Formula  Symmetry  Case  Theory  Remark  Substitution energy [eV]
Zn3Mg2O5  Cm  Al(Zn) (site 1 of 2), substituted fraction x = 1/9  r2SCAN  -  -2.38
face-centered cubic palladium  -  Nb(Pd), substituted fraction x = 1/27  PBEsol  -  -2.94
AlGa4Fe  I4/mcm  Cd(Al), substituted fraction x = 1/4  r2SCAN  doubtful: it includes the strain energy of another functional's geometry  1.15
InPt2ScSr  I-4m2  W(Sc), substituted fraction x = 1/5  r2SCAN  -  3.36
Sn2KI5  Fmmm  Ag(Sn), substituted fraction x = 1/8  r2SCAN  -  1.44
VLiSe2  R3m  Sn(V), substituted fraction x = 1/7  r2SCAN  doubtful: the cells may be in different spin or electronic states, so their differences needn't come from the stated change  1.16
WN2  Fd-3m  Ta substituting for W, 1 in 8  r2SCAN  -  -0.11
TiNi2ZnAl4  I4/mmm  Ta substituting for Ti, 1 in 4  LDA  doubtful: it includes the strain energy of another functional's geometry  0.34
Cd3Se2Te  P31m  Al(Cd) (next to 4 Se), substituted fraction x = 1/18  r2SCAN  doubtful  0.61
Ti2Si3  Fmmm  Sc(Ti) (11-fold site), substituted fraction x = 1/12  HSE06  doubtful: it includes the strain energy of another functional's geometry  -0.22
BiNiLa  P6_3/mmc  P(Bi), substituted fraction x = 1/12  PBEsol  -  -1.55
Ge4SSe3  Pc  Cl(Se) (site 2 of 3), substituted fraction x = 1/12  rVV10  -  -0.15
Nb5Si3  Fmmm  As substituting for Si (9-fold site), 1 in 12  LDA  doubtful: it includes the strain energy of another functional's geometry  0.52
FeAl  Pm-3m  Hf substituting for Fe, 1 in 16  optB86b-vdW  doubtful: it includes the strain energy of another functional's geometry  1.20
Cs4SSe  R-3m  Cl(S), substituted fraction x = 1/4  HSE06  doubtful: it includes the strain energy of another functional's geometry  0.01
Ba6O5F  C2/m  P(O) (site 2 of 3), substituted fraction x = 1/15  r2SCAN  -  3.59
Al3FeBa  Pm-3m  Mn(Fe), substituted fraction x = 1/7  r2SCAN+rVV10  doubtful: it includes the strain energy of another functional's geometry  0.07
chalcopyrite silver aluminum telluride  -  S(Te), substituted fraction x = 1/16  HSE06  doubtful: it includes the strain energy of another functional's geometry  -0.54
MoTaS3Te  Pm  Cl(S) (site 1 of 6), substituted fraction x = 1/12  MACE-MPA-0 (machine-learned potential)  doubtful: it includes the strain energy of another functional's geometry  0.39
4H-silicon carbide  -  S(C) (site 1 of 2), substituted fraction x = 1/16  WC  doubtful: it includes the strain energy of another functional's geometry  2.45
Al6GaP3As4  C2/m  Be(Al) (next to 5 As and 1 P), substituted fraction x = 1/18  HSE06  doubtful: it includes the strain energy of another functional's geometry  1.25
rock-salt ScSe  Fm-3m  Ta substituting for Sc, 1 in 16  rev-vdW-DF2  doubtful: it includes the strain energy of another functional's geometry  3.54
Zr5CoPb3  P63/mcm  Cu substituting for Co, 1 in 4  r2SCAN  -  -0.08
Fe2U3Si7  P2/m  Zr(U) (next to 2 Fe and 12 Si), substituted fraction x = 1/6  LDA  doubtful: it includes the strain energy of another functional's geometry  -0.67
Pd8V  I4/mmm  Au(Pd) (next to 10 Pd and 2 V), substituted fraction x = 1/24  r2SCAN+SOC  doubtful: it includes the strain energy of another functional's geometry  0.00
InIr2Zr  P4/mmm  Y(Zr), substituted fraction x = 1/8  PET-OMAD-S (machine-learned potential)  -  -0.06
T′-lanthanum cuprate  -  Rh(Cu), substituted fraction x = 1/5  r2SCAN+D3(BJ)-ATM  doubtful: the run may have ended in a false, metastable or unconverged electronic or spin state  0.53
HgZn5Se3Te3  P3m1  S substituting for Se (site 2 of 3), 1 in 12  SOGGA  -  -0.08
MoNbSi2C4  P3m1  Ta(Mo), substituted fraction x = 1/4  MS-PBEl  doubtful: it includes the strain energy of another functional's geometry  -1.13
Mg2PN3  Cmc21  Pd substituting for Mg, 1 in 12  r2SCAN+rVV10  -  4.49
Ag3Pd  P6_3/mmc  Zn(Ag), substituted fraction x = 1/18  r2SCAN+SOC  doubtful: it includes the strain energy of another functional's geometry  -0.52
Ni4RuSi10  C2/m  Pt(Ni) (site 2 of 2), substituted fraction x = 1/12  r2SCAN  -  -0.17